1. 2H-ScCuO2, W replacing Sc, site fraction 1/8: r²SCAN substitution energy 6.78 eV
2. triclinic Ga4Al3As7 (space group #1), Ge replacing Ga (site 2 of 2), site fraction 1/8: r²SCAN (remark: doubtful: it includes the strain energy of another functional's geometry) substitution energy 1.82 eV
3. cubic LaPt4Zn (space group #216), Cu replacing Pt, site fraction 1/16: HSE substitution energy 0.65 eV
4. monoclinic Zn2Sn2PAs3 (space group #5), Ge replacing P, site fraction 1/4: PET-MAD-S 1.6+D3(BJ) (machine-learned potential) substitution energy 1.18 eV
5. monoclinic Sc4BiS2 (space group #11), Pb replacing Bi, site fraction 1/4: mBEEF (remark: doubtful: it includes the strain energy of another functional's geometry) substitution energy 0.25 eV
6. orthorhombic CaCuSn (space group #62), As replacing Sn, site fraction 1/8: r2SCAN+SOC (remark: doubtful: it includes the strain energy of another functional's geometry) substitution energy -0.87 eV
7. monoclinic NiBF5 (space group #15), Cl replacing F (site 1 of 3), site fraction 1/20: HSE (remark: not the ground state; doubtful: it includes the strain energy of another functional's geometry) substitution energy 2.15 eV
8. Cu2CdSiS4 (space group Pmn21), Ca substituting for Cu, 1 in 8: HSE (remark: doubtful: it includes the strain energy of another functional's geometry) substitution energy -0.73 eV
9. orthorhombic zirconium pentatelluride (ZrTe5) (space group #63), Sc replacing Zr, site fraction 1/6: r2SCAN+rVV10 (remark: doubtful) substitution energy 0.06 eV
10. CaSn2Br6 (space group C2/m), Ag substituting for Sn, 1 in 6: optB86b-vdW (remark: doubtful: it includes the strain energy of another functional's geometry) substitution energy 1.77 eV
11. trigonal Si3CGe2 (space group #156), As replacing Ge (site 1 of 2), site fraction 1/8: SevenNet-l3i5 (machine-learned potential) substitution energy -0.04 eV
12. monoclinic Ba5Sb4 (space group #14), Pb replacing Sb (7-fold site), site fraction 1/16: GGA-PBEsol substitution energy 1.79 eV